1. CdBe4S3Te2 (space group #44): HLE16 (remark: doubtful) electron effective mass m* 0.50 m0
2. Ta2Nb3Pt (space group #65): DFT (PBEsol) lowest Γ-point phonon frequency excluding acoustic modes (imaginary reported as negative) 88.81 1/cm
3. Cu3Ag3In2 (space group #166): DFT (r2SCAN) V/N 16.2 Å³/atom
4. Hg4ZnSe2Te3 (space group #160), +4.5% shear strain between [0001] and [1-100]: Stillinger-Weber (force field) strain energy E_s 2.960 meV atom⁻¹, shear stress component 0.694 GPa